[transition-state theory on rev-vdW-DF2//r2SCAN+rVV10] amorphous SiO2 with 4.1 OH per 100 Å² of surface, reaction [C6H5O3P]H* + MoCl5 → [C6H5O3P]MoCl4* + HCl at a full inhibitor layer of phenylphosphonic acid (bound by PhPO3H2 + OH* → PC6H6O3* + H2O; 3.4 per nm²), lateral cell area 1.45 nm², under 10 Pa of gas (remark: not checked against measurements; from a constrained structure, not a true saddle; one patch of a glass that a learned potential made; the products lie above the transition state; the slab has a lower form; with estimated vibrations): Arrhenius activation energy of the reaction from the adsorbed state (400 °C) = 0.54 eV, log10 of the rate constant of the reaction from the adsorbed state in s⁻¹ (400 °C) = 8.1, log10 of the reaction probability per collision (400 °C) = -8.3
[transition-state theory on ωB97M-V//r2SCAN+rVV10] amorphous Si3N4, surface groups: 4.3 NH2/nm² + 4.3 NH/nm², reaction tBuCOOH → O2CtBu* + H* (by O-H scission, opening one of the surface's Si-N bonds; tBuCOOH = pivalic acid), lateral cell area 1.16 nm², under 10 Pa of gas (remark: r2SCAN+rVV10 missed its lab check on sticking probabilities; its edge-sharing tetrahedra may be unusually reactive; one patch of a glass that a learned potential made; the slab has a lower form): Arrhenius activation energy of the reaction from the adsorbed state (250 °C) = 0.42 eV, log10 of the rate constant of the reaction from the adsorbed state in s⁻¹ (250 °C) = 8.3, log10 of the reverse rate constant in s⁻¹ (250 °C) = 4.6, log10 of the forward rate per site in s⁻¹, ignoring the reverse reaction (250 °C) = 3.8
[transition-state theory on optB88-vdW//r2SCAN+rVV10] bare Ru(0001) slab, reaction MoO2Cl2 → MoO2Cl* + Cl* at a full inhibitor layer of pyridine (bound by pyridine → pyridine*; 2.5 per nm²), lateral cell area 1.57 nm², under 10 Pa of gas (remark: not checked against measurements; a lower path may exist; from a constrained structure, not a true saddle; the inhibitors move aside, over an unknown barrier; the top may be a constrained point on the way into the layer; with estimated vibrations): Arrhenius activation energy of the reaction from the adsorbed state (400 °C) = 1.40 eV, log10 of the rate constant of the reaction from the adsorbed state in s⁻¹ (400 °C) = 2.7, log10 of the reverse rate constant in s⁻¹ (400 °C) = -3.6, log10 of the reaction probability per collision (400 °C) = -1.2
[transition-state theory on optB88-vdW//r2SCAN+rVV10] amorphous Al2O3 with 7.2 OH per nm², reaction O-H* + MoO2Cl2 → O-MoO2Cl* + HCl at a full inhibitor layer of ethanethiol (bound by EtSH + OH* → C2H5S* + H2O; 4.5 per nm²), less one molecule per cell,, 1.11 nm² cell, gas at 10 Pa (remark: not checked against measurements; one patch of a glass that a learned potential made; the slab has a lower form; with estimated vibrations): Arrhenius activation energy of the reaction from the adsorbed state (400 °C) = 0.57 eV, log10 of the rate constant of the reaction from the adsorbed state in s⁻¹ (400 °C) = 8.9, log10 of the reverse rate constant in s⁻¹ (400 °C) = 10.8, log10 of the reaction probability per collision (400 °C) = -0.8